With DFT-r2SCAN, we obtain for Mg4Ag5Ga2 in P2/m an imaginary dielectric function ε_2 (interband only) at 0.5 eV of 165, an imaginary dielectric function ε_2 (interband only) at 0.75 eV of 97, an imaginary dielectric function ε_2 (interband only) at 1 eV of 49, an imaginary dielectric function ε_2 (interband only) at 1.25 eV of 34, an imaginary dielectric function ε_2 (interband only) at 1.5 eV of 25 and an imaginary dielectric function ε_2 (interband only) at 2 eV of 24. With DFT-r2SCAN, we obtain for LaCu2InSn in P4/nmm an imaginary dielectric function ε_2 (interband only) at 3 eV of 11 and an imaginary dielectric function ε_2 (interband only) at 5 eV of 8.3. Calculations on Ca4In3 in R-3m with DFT-r2SCAN yield an imaginary dielectric function ε_2 (interband only) at 3 eV of 6.5 and an imaginary dielectric function ε_2 (interband only) at 5 eV of 3.9. With DFT-r2SCAN, we obtain for WNi2Si3 in Pmc21 an imaginary dielectric function ε_2 (interband only) at 3 eV of 15 and an imaginary dielectric function ε_2 (interband only) at 5 eV of 14. Calculations on CuAuSi in Fmmm with DFT-r2SCAN yield an imaginary dielectric function ε_2 (interband only) at 0.5 eV of 15, an imaginary dielectric function ε_2 (interband only) at 0.75 eV of 25, an imaginary dielectric function ε_2 (interband only) at 1 eV of 23, an imaginary dielectric function ε_2 (interband only) at 1.25 eV of 24, an imaginary dielectric function ε_2 (interband only) at 1.5 eV of 32 and an imaginary dielectric function ε_2 (interband only) at 2 eV of 28. With r2SCAN+rVV10, we obtain for BaLaMn2Se5 in P4/mmm an imaginary dielectric function ε_2 (interband only) at 0.5 eV of 0.16, an imaginary dielectric function ε_2 (interband only) at 0.75 eV of 0.80, an imaginary dielectric function ε_2 (interband only) at 1 eV of 0.71, an imaginary dielectric function ε_2 (interband only) at 1.25 eV of 0.65, an imaginary dielectric function ε_2 (interband only) at 1.5 eV of 1.0 and an imaginary dielectric function ε_2 (interband only) at 2 eV of 2.2. Calculations on MgRh2Sb in P4/mmm with DFT-r2SCAN yield an imaginary dielectric function ε_2 (interband only) at 3 eV of 11 and an imaginary dielectric function ε_2 (interband only) at 5 eV of 7.0. Calculations on TiPt in Cmcm with DFT-r2SCAN yield an imaginary dielectric function ε_2 (interband only) at 0.5 eV of 50, an imaginary dielectric function ε_2 (interband only) at 0.75 eV of 50, an imaginary dielectric function ε_2 (interband only) at 1 eV of 39, an imaginary dielectric function ε_2 (interband only) at 1.25 eV of 38, an imaginary dielectric function ε_2 (interband only) at 1.5 eV of 34 and an imaginary dielectric function ε_2 (interband only) at 2 eV of 22. Calculations on Ti4MnCo3 in P4/mmm with DFT-r2SCAN yield an imaginary dielectric function ε_2 (interband only) at 3 eV of 28 and an imaginary dielectric function ε_2 (interband only) at 5 eV of 9.8. With DFT-r2SCAN, we obtain for La3Zn2In3 in Immm an imaginary dielectric function ε_2 (interband only) at 0.5 eV of 49, an imaginary dielectric function ε_2 (interband only) at 0.75 eV of 42, an imaginary dielectric function ε_2 (interband only) at 1 eV of 40, an imaginary dielectric function ε_2 (interband only) at 1.25 eV of 30, an imaginary dielectric function ε_2 (interband only) at 1.5 eV of 27 and an imaginary dielectric function ε_2 (interband only) at 2 eV of 27. With DFT-r2SCAN, we obtain for Zr2AuGa2 in C2/m an imaginary dielectric function ε_2 (interband only) at 3 eV of 13 and an imaginary dielectric function ε_2 (interband only) at 5 eV of 11. With DFT-r2SCAN, we obtain for VRh6Ir2 in C2/m an imaginary dielectric function ε_2 (interband only) at 0.5 eV of 197, an imaginary dielectric function ε_2 (interband only) at 0.75 eV of 133, an imaginary dielectric function ε_2 (interband only) at 1 eV of 86, an imaginary dielectric function ε_2 (interband only) at 1.25 eV of 71, an imaginary dielectric function ε_2 (interband only) at 1.5 eV of 62 and an imaginary dielectric function ε_2 (interband only) at 2 eV of 40. Calculations on Sc3GaO in Pm-3m with DFT-r2SCAN yield an imaginary dielectric function ε_2 (interband only) at 3 eV of 11 and an imaginary dielectric function ε_2 (interband only) at 5 eV of 9.3. Calculations on Pd6Ga2Al in P42/mnm with DFT-r2SCAN yield an imaginary dielectric function ε_2 (interband only) at 3 eV of 9.0 and an imaginary dielectric function ε_2 (interband only) at 5 eV of 5.7. With DFT-r2SCAN, we obtain for Ca2AgZn4Si3 in P-4m2 an imaginary dielectric function ε_2 (interband only) at 0.5 eV of 19, an imaginary dielectric function ε_2 (interband only) at 0.75 eV of 13, an imaginary dielectric function ε_2 (interband only) at 1 eV of 18, an imaginary dielectric function ε_2 (interband only) at 1.25 eV of 16, an imaginary dielectric function ε_2 (interband only) at 1.5 eV of 14 and an imaginary dielectric function ε_2 (interband only) at 2 eV of 14. Calculations on Heusler HoAu2In with DFT-r2SCAN yield an imaginary dielectric function ε_2 (interband only) at 0.5 eV of 17, an imaginary dielectric function ε_2 (interband only) at 0.75 eV of 48, an imaginary dielectric function ε_2 (interband only) at 1 eV of 46, an imaginary dielectric function ε_2 (interband only) at 1.25 eV of 38, an imaginary dielectric function ε_2 (interband only) at 1.5 eV of 34 and an imaginary dielectric function ε_2 (interband only) at 2 eV of 10. With DFT-r2SCAN, we obtain for LaAu4Al8Si in I4/mmm an imaginary dielectric function ε_2 (interband only) at 3 eV of 16 and an imaginary dielectric function ε_2 (interband only) at 5 eV of 7.3. With r2SCAN+rVV10, we obtain for BiIn4SnS8 in R3m an imaginary dielectric function ε_2 (interband only) at 3 eV of 4.7 and an imaginary dielectric function ε_2 (interband only) at 5 eV of 10. Calculations on PdPtZnGa in F-43m with DFT-r2SCAN yield an imaginary dielectric function ε_2 (interband only) at 3 eV of 6.1 and an imaginary dielectric function ε_2 (interband only) at 5 eV of 5.9. Calculations on ordered Ag3In0.5Al0.5 in P4/mmm with DFT-r2SCAN yield an imaginary dielectric function ε_2 (interband only) at 3 eV of 6.2 and an imaginary dielectric function ε_2 (interband only) at 5 eV of 3.8. With DFT-r2SCAN, we obtain for Nb5ZnSn3 in P63/mcm an imaginary dielectric function ε_2 (interband only) at 0.5 eV of 74, an imaginary dielectric function ε_2 (interband only) at 0.75 eV of 64, an imaginary dielectric function ε_2 (interband only) at 1 eV of 40, an imaginary dielectric function ε_2 (interband only) at 1.25 eV of 29, an imaginary dielectric function ε_2 (interband only) at 1.5 eV of 25 and an imaginary dielectric function ε_2 (interband only) at 2 eV of 18. Calculations on Hf2NbRh in P4/mmm with DFT-r2SCAN yield an imaginary dielectric function ε_2 (interband only) at 0.5 eV of 89, an imaginary dielectric function ε_2 (interband only) at 0.75 eV of 58, an imaginary dielectric function ε_2 (interband only) at 1 eV of 52, an imaginary dielectric function ε_2 (interband only) at 1.25 eV of 39, an imaginary dielectric function ε_2 (interband only) at 1.5 eV of 26 and an imaginary dielectric function ε_2 (interband only) at 2 eV of 18. Calculations on SrCu6As4 in I4/mmm with DFT-r2SCAN yield an imaginary dielectric function ε_2 (interband only) at 3 eV of 10 and an imaginary dielectric function ε_2 (interband only) at 5 eV of 8.8. With DFT-r2SCAN, we obtain for SrZn2Ge2 in I4/mmm an imaginary dielectric function ε_2 (interband only) at 3 eV of 14 and an imaginary dielectric function ε_2 (interband only) at 5 eV of 6.3.